First-principles data

hybrid DFT (HSE06) run on Ti3HfC3 (titanium hafnium carbide) in Cmcm, no. 63 finished: V/N = 12 Å^3/atom